First-principles data

Zn2In2S5 (R3m)
functional: r²SCAN+rVV10 and r²SCAN
remark: signs depend on the cell's orientation
piezoelectric tensor component e15: -0.11 C/m2
piezoelectric tensor component e22: -0.03 C/m2
piezoelectric tensor component e31: -0.20 C/m2
piezoelectric tensor component e33: -1.10 C/m2

CuAlTe2 (Pm)
functional: r²SCAN+rVV10 and r²SCAN
remark: signs depend on the cell's orientation
piezoelectric tensor component e31: 0.01 C/m2
piezoelectric tensor component e32: 0.00 C/m2
piezoelectric tensor component e33: 0.00 C/m2
piezoelectric tensor component e35: -0.01 C/m2

orthorhombic Ca2MgBiSb (No. 36)
functional: r²SCAN+rVV10 and r²SCAN
remark: signs depend on the cell's orientation
piezoelectric tensor component e15: -0.04 C/m2
piezoelectric tensor component e24: -0.15 C/m2
piezoelectric tensor component e31: 0.23 C/m2
piezoelectric tensor component e32: -0.60 C/m2
piezoelectric tensor component e33: 0.92 C/m2

triclinic MnGa2SeS3 (No. 1)
functional: r²SCAN and HSE06
remark: signs depend on the cell's orientation
piezoelectric tensor component e11: -0.02 C/m2
piezoelectric tensor component e12: 0.00 C/m2
piezoelectric tensor component e13: -0.01 C/m2
piezoelectric tensor component e14: 0.08 C/m2
piezoelectric tensor component e15: 0.01 C/m2
piezoelectric tensor component e16: 0.00 C/m2

tetragonal B2SeS2 (No. 109)
functional: DFT-r2SCAN
remark: signs depend on the cell's orientation
piezoelectric tensor component e15: 0.08 C/m2
piezoelectric tensor component e31: -0.02 C/m2
piezoelectric tensor component e33: -0.25 C/m2

orthorhombic strontium tetraborate (No. 31)
functional: DFT-r2SCAN
remark: signs depend on the cell's orientation
piezoelectric tensor component e15: -0.30 C/m2
piezoelectric tensor component e24: -0.07 C/m2
piezoelectric tensor component e31: -0.66 C/m2
piezoelectric tensor component e32: -0.62 C/m2
piezoelectric tensor component e33: -0.03 C/m2

Al2Sn2S5 (Pna21)
functional: DFT-r2SCAN
remark: signs depend on the cell's orientation
piezoelectric tensor component e15: 0.14 C/m2
piezoelectric tensor component e24: -0.02 C/m2
piezoelectric tensor component e31: 0.24 C/m2
piezoelectric tensor component e32: -0.06 C/m2
piezoelectric tensor component e33: -0.78 C/m2

Ga3AsTeSe2 (Cm)
functional: r²SCAN+rVV10 and r²SCAN
remark: signs depend on the cell's orientation
piezoelectric tensor component e11: 0.07 C/m2
piezoelectric tensor component e12: 0.09 C/m2
piezoelectric tensor component e13: 0.00 C/m2
piezoelectric tensor component e15: 0.13 C/m2
piezoelectric tensor component e24: 0.16 C/m2
piezoelectric tensor component e26: 0.11 C/m2

CsH2PO4 (P21)
functional: DFT-r2SCAN
remark: signs depend on the cell's orientation
piezoelectric tensor component e14: 0.00 C/m2
piezoelectric tensor component e16: -0.02 C/m2
piezoelectric tensor component e21: -0.02 C/m2
piezoelectric tensor component e22: -0.01 C/m2
piezoelectric tensor component e23: -0.10 C/m2
piezoelectric tensor component e25: 0.01 C/m2

Ag2ZnSiS4 (Pmn21)
functional: DFT-r2SCAN
remark: signs depend on the cell's orientation
piezoelectric tensor component e15: -0.14 C/m2
piezoelectric tensor component e24: -0.22 C/m2
piezoelectric tensor component e31: -0.10 C/m2
piezoelectric tensor component e32: -0.21 C/m2
piezoelectric tensor component e33: 0.33 C/m2

ZnBeSe2 (Cm)
functional: DFT-r2SCAN
remark: signs depend on the cell's orientation
piezoelectric tensor component e11: 0.10 C/m2
piezoelectric tensor component e12: -0.01 C/m2
piezoelectric tensor component e13: 0.04 C/m2
piezoelectric tensor component e15: 0.08 C/m2
piezoelectric tensor component e24: 0.02 C/m2
piezoelectric tensor component e26: -0.05 C/m2

rhombohedral bismuth nickelate (No. 146)
functional: r²SCAN+U and HSE06
remark: signs depend on the cell's orientation
piezoelectric tensor component e11: 0.16 C/m2
piezoelectric tensor component e14: -0.15 C/m2
piezoelectric tensor component e15: -0.24 C/m2
piezoelectric tensor component e22: -0.23 C/m2
piezoelectric tensor component e31: 0.65 C/m2
piezoelectric tensor component e33: 0.91 C/m2

monoclinic BaMo2O3(PO4)(P2O7) (No. 9)
functional: r²SCAN+U and HSE06
remark: signs depend on the cell's orientation
piezoelectric tensor component e31: -0.03 C/m2
piezoelectric tensor component e32: -0.06 C/m2
piezoelectric tensor component e33: 0.00 C/m2
piezoelectric tensor component e35: 0.11 C/m2

Hg2CdS3 (Cc)
functional: r²SCAN+rVV10 and r²SCAN
remark: signs depend on the cell's orientation
piezoelectric tensor component e31: 0.34 C/m2
piezoelectric tensor component e32: 0.36 C/m2
piezoelectric tensor component e33: -0.70 C/m2
piezoelectric tensor component e35: -0.01 C/m2

monoclinic CuInAl4Se8 (No. 5)
functional: DFT-r2SCAN
remark: signs depend on the cell's orientation
piezoelectric tensor component e14: -0.01 C/m2
piezoelectric tensor component e16: 0.12 C/m2
piezoelectric tensor component e21: 0.16 C/m2
piezoelectric tensor component e22: -0.04 C/m2
piezoelectric tensor component e23: -0.14 C/m2
piezoelectric tensor component e25: -0.02 C/m2

orthorhombic CdBeS2 (No. 33)
functional: DFT-r2SCAN
remark: signs depend on the cell's orientation
piezoelectric tensor component e15: 0.17 C/m2
piezoelectric tensor component e24: 0.13 C/m2
piezoelectric tensor component e31: 0.17 C/m2
piezoelectric tensor component e32: 0.21 C/m2
piezoelectric tensor component e33: -0.25 C/m2